{"compound": "PbCd4Se5", "space_group": "Imm2", "method": "DD-RSH-CAM+SOC", "calculated smallest direct gap [eV]": 2.402}